Task: estimate the GGA-PBEsol result for the Ir2Rh(0001) surface (No. 164) (19.8 Å thick film).
Answer: work function φ 5.62 eV

Q: What does DFT-LDA give for a film with its surfaces parallel to the (100) planes of Au2InSn (thickness ≈ 8 Å, indexed as {11-20} in the underlying hexagonal cell, Bi substituted for the outermost In)?
A: The work function φ is 4.63 eV.

Task: estimate the GGA-PBEsol result for the NaSmTe2(11-20) surface (No. 166) (9.0 Å thick film).
Answer: work function φ 4.67 eV

Q: What does r2SCAN+rVV10 give for the (010) surface of WInO4 (Cmmm) (3.5 Å film)?
A: The work function φ is 4.18 eV.